Calculated properties

At the HSE06 + spin-orbit coupling level, holes in Ba7Cl2F12 (P-6) (remark: The holes are so heavy that they may hop rather than move in bands, which the calculation assumes) shows an absolute Seebeck coefficient S(T = 900 K) at doping level N = 1e+18 cm⁻³ of 772 μV K⁻¹, an absolute Seebeck coefficient S(T = 900 K) at doping level N = 1e+19 cm⁻³ of 573 μV K⁻¹, an absolute Seebeck coefficient S(T = 900 K) at doping level N = 1e+20 cm⁻³ of 375 μV K⁻¹ and an absolute Seebeck coefficient S(T = 900 K) at doping level N = 1e+21 cm⁻³ of 181 μV K⁻¹.
At the HSE06 + spin-orbit coupling level, electrons in Ba2YInS5 (Cmc21) shows an absolute Seebeck coefficient S(T = 900 K) at doping level N = 1e+18 cm⁻³ of -534 μV K⁻¹, an absolute Seebeck coefficient S(T = 900 K) at doping level N = 1e+19 cm⁻³ of -339 μV K⁻¹ and an absolute Seebeck coefficient S(T = 900 K) at doping level N = 1e+20 cm⁻³ of -170 μV K⁻¹.
At the r2SCAN + spin-orbit coupling level, electron carriers in CuGaSe4Sn (#82) (remark: The undoped crystal's own electrons and holes change the coefficient by 10 μV/K or more up to 10¹⁸ per cm³ at 900 K, and the second set's often at heavier doping and lower temperature too. Those values hang on the gap, and on giving electrons and holes the same relaxation time. r2SCAN usually makes a gap too narrow. HSE06 gives these bands a gap of 1.31 eV) shows an absolute Seebeck coefficient S(T = 900 K) at doping level N = 1e+18 cm⁻³ of -374 μV K⁻¹, an absolute Seebeck coefficient S(T = 900 K) at doping level N = 1e+19 cm⁻³ of -285 μV K⁻¹, an absolute Seebeck coefficient S(T = 900 K) at doping level N = 1e+20 cm⁻³ of -174 μV K⁻¹ and an absolute Seebeck coefficient S(T = 900 K) at doping level N = 1e+21 cm⁻³ of -99 μV K⁻¹.
According to r2SCAN + spin-orbit coupling, holes in Mg3PN (P4/mbm) has an absolute Seebeck coefficient S(T = 900 K) at doping level N = 1e+18 cm⁻³ of 656 μV K⁻¹, an absolute Seebeck coefficient S(T = 900 K) at doping level N = 1e+19 cm⁻³ of 458 μV K⁻¹, an absolute Seebeck coefficient S(T = 900 K) at doping level N = 1e+20 cm⁻³ of 268 μV K⁻¹ and an absolute Seebeck coefficient S(T = 900 K) at doping level N = 1e+21 cm⁻³ of 130 μV K⁻¹.
At the HSE06 + spin-orbit coupling level, electrons in Ba3Si6O12N2 (P-3) shows an absolute Seebeck coefficient S(T = 900 K) at doping level N = 1e+18 cm⁻³ of -545 μV K⁻¹, an absolute Seebeck coefficient S(T = 900 K) at doping level N = 1e+19 cm⁻³ of -348 μV K⁻¹ and an absolute Seebeck coefficient S(T = 900 K) at doping level N = 1e+20 cm⁻³ of -164 μV K⁻¹.
According to HSE06, electron carriers in double perovskite Ba2O6SbSm has an absolute Seebeck coefficient S(T = 900 K) at doping level N = 1e+18 cm⁻³ of -541 μV K⁻¹, an absolute Seebeck coefficient S(T = 900 K) at doping level N = 1e+19 cm⁻³ of -346 μV K⁻¹, an absolute Seebeck coefficient S(T = 900 K) at doping level N = 1e+20 cm⁻³ of -187 μV K⁻¹ and an absolute Seebeck coefficient S(T = 900 K) at doping level N = 1e+21 cm⁻³ of -110 μV K⁻¹.
According to HSE06 + spin-orbit coupling, electron carriers in AsCuSr (#194) has an absolute Seebeck coefficient S(T = 900 K) at doping level N = 1e+18 cm⁻³ of 105 μV K⁻¹, an absolute Seebeck coefficient S(T = 900 K) at doping level N = 1e+19 cm⁻³ of -218 μV K⁻¹, an absolute Seebeck coefficient S(T = 900 K) at doping level N = 1e+20 cm⁻³ of -331 μV K⁻¹ and an absolute Seebeck coefficient S(T = 900 K) at doping level N = 1e+21 cm⁻³ of -158 μV K⁻¹.
At the HSE06 + spin-orbit coupling level, holes in the valence band of BaGa2S2Se2 (#66) shows an absolute Seebeck coefficient S(T = 900 K) at doping level N = 1e+18 cm⁻³ of 668 μV K⁻¹, an absolute Seebeck coefficient S(T = 900 K) at doping level N = 1e+19 cm⁻³ of 470 μV K⁻¹, an absolute Seebeck coefficient S(T = 900 K) at doping level N = 1e+20 cm⁻³ of 276 μV K⁻¹ and an absolute Seebeck coefficient S(T = 900 K) at doping level N = 1e+21 cm⁻³ of 108 μV K⁻¹.
At the r2SCAN + spin-orbit coupling level, electron carriers in β-GeSe2 shows an absolute Seebeck coefficient S(T = 900 K) at doping level N = 1e+18 cm⁻³ of -656 μV K⁻¹, an absolute Seebeck coefficient S(T = 900 K) at doping level N = 1e+19 cm⁻³ of -458 μV K⁻¹, an absolute Seebeck coefficient S(T = 900 K) at doping level N = 1e+20 cm⁻³ of -261 μV K⁻¹ and an absolute Seebeck coefficient S(T = 900 K) at doping level N = 1e+21 cm⁻³ of -80 μV K⁻¹.
According to HSE06 + spin-orbit coupling, electron carriers in AgBaLaS2Te (#63) has an absolute Seebeck coefficient S(T = 900 K) at doping level N = 1e+18 cm⁻³ of -624 μV K⁻¹, an absolute Seebeck coefficient S(T = 900 K) at doping level N = 1e+19 cm⁻³ of -426 μV K⁻¹, an absolute Seebeck coefficient S(T = 900 K) at doping level N = 1e+20 cm⁻³ of -232 μV K⁻¹ and an absolute Seebeck coefficient S(T = 900 K) at doping level N = 1e+21 cm⁻³ of -74 μV K⁻¹.
According to r2SCAN + spin-orbit coupling, holes in C5H7O2Tl (Iba2) (remark: The holes are so heavy that they may hop rather than move in bands, which the calculation assumes) has an absolute Seebeck coefficient S(T = 900 K) at doping level N = 1e+18 cm⁻³ of 839 μV K⁻¹, an absolute Seebeck coefficient S(T = 900 K) at doping level N = 1e+19 cm⁻³ of 640 μV K⁻¹, an absolute Seebeck coefficient S(T = 900 K) at doping level N = 1e+20 cm⁻³ of 442 μV K⁻¹ and an absolute Seebeck coefficient S(T = 900 K) at doping level N = 1e+21 cm⁻³ of 242 μV K⁻¹.
At the r2SCAN + spin-orbit coupling level, electron carriers in BLiSi2 (#137) shows an absolute Seebeck coefficient S(T = 900 K) at doping level N = 1e+18 cm⁻³ of -766 μV K⁻¹, an absolute Seebeck coefficient S(T = 900 K) at doping level N = 1e+19 cm⁻³ of -572 μV K⁻¹, an absolute Seebeck coefficient S(T = 900 K) at doping level N = 1e+20 cm⁻³ of -374 μV K⁻¹ and an absolute Seebeck coefficient S(T = 900 K) at doping level N = 1e+21 cm⁻³ of -182 μV K⁻¹.